Simulation summary

gas-phase reaction SiF(OH)3 → Si(OH)3 + F; a collision-limit estimate on PBE0-D3(BJ) (remark: not checked against measurements); log10 of an upper bound on the high-pressure rate constant in s⁻¹ at 200 °C: -55.2; log10 of an upper bound on the high-pressure rate constant in s⁻¹ at 300 °C: -42.5; log10 of an upper bound on the high-pressure rate constant in s⁻¹ at 400 °C: -33.7
gas-phase dissociative ionization e⁻ + MoCpBr → MoCp⁺ + Br + 2 e⁻; r2SCAN-D4//ωB97X-D3(BJ) (remark: not checked against measurements); thermodynamic threshold (T = 0 K): 10.60 eV
amorphous Si₃N₄ surface with 4.3 NH₂ nm⁻² and 4.3 NH nm⁻², reaction N-H* + HfCl4 → N-HfCl3* + HCl at a full inhibitor layer of trichloro(propyl)silane (bound by Si(nPr)Cl3 + H* → SiC3H7Cl2* + HCl; 2.6 per nm²), 10 Pa gas pressure, 1.16 nm² cell; transition-state theory on ωB97M-V//r2SCAN+rVV10 (remark: not checked against measurements; an unconfirmed saddle; its edge-sharing tetrahedra may be unusually reactive; one patch of a glass that a learned potential made; the slab has a lower form; with estimated vibrations); base-10 logarithm of the per-site net rate in s⁻¹ at 150 °C, assuming no competing reactions: -17.0; base-10 logarithm of the per-site net rate in s⁻¹ at 250 °C, assuming no competing reactions: -14.1; base-10 logarithm of the per-site net rate in s⁻¹ at 350 °C, assuming no competing reactions: -12.1
In-Ga-Zn oxide (amorphous, 5:1:6 metal atomic ratio), O atom (bonded to 2 In and 1 Zn; 3.75 Å from the defect) at interstitial H (charge -1; as H on metal; nearest metals In at 1.9 Å, In at 2.0 Å, In at 2.2 Å, Zn at 2.9 Å and In at 3.5 Å); DFT (r2SCAN) (remark: such values missed their lab check; a learned potential made the glass; usually not the lowest form at this charge; includes a lasting rearrangement of the glass); ¹⁷O quadrupolar coupling constant C_Q: 2.72 MHz; η_Q: 0.48
bare (0001)-oriented ruthenium surface, C atom (in C4H12N2Si; bonded to 3 H and N; one of 4 alike) of reacted SiH2(NMe2)2 (split into C4H13N2Si (on Ru) and H (on Ru)), at a coverage of 0.99/nm²; r2SCAN ΔSCF on r2SCAN+rVV10 geometries (remark: its lab check passed, but had no case like this; other products may be lower; the hole is probably overscreened in this small cell; a charge-transfer final state, so the main line may lie higher); C 1s binding energy (referenced to the Fermi level, calibrated to one measured line): 285.71 eV
the gas-phase reaction AgCl(C2Me2) → AgCl + butyne, C2Me2: 2-butyne, butyne: 2-butyne; r2SCAN-D4//PBE0-D3(BJ) (remark: not checked against measurements); ΔH_diss(298 K) of the bond: 133.1 kJ/mol
anatase cell of 16 TiO₂ units with 1 Al and 1 Sb occupying Ti positions, lowest arrangement found, stress-free, space group Pmm2, the ideal anatase cell's axes a ≤ b, single domain at 0 K and fixed strain; DFT-PBEsol (remark: the same calculation in r2SCAN+rVV10 missed its lab check); differential permittivity along b averaged over fields from −1 to +1 MV/cm: 51.3; field-induced polarization along b at 1 MV/cm: 4.45 μC/cm2; energy storage density at 1 MV/cm along b: 2.22 J/cm³
Ru₈₀O₂₀ with an amorphous structure, prepared by melt quenching, static atoms; PBEsol + Kubo-Greenwood (remark: the same calculation in r2SCAN missed its lab check on glasses; a learned potential made the glass); resistivity at 0 K: 122 μΩ-cm